First-principles data

According to HSE06 hybrid DFT, the Vac(Ni)⁰ defect in NiPt₂Cs₂Se₄ (Fmmm) (36-atom simulation cell, with respect to the elemental phases) (remark: doubtful: it includes the strain energy of another functional's geometry) has an E_form of 2.5 eV.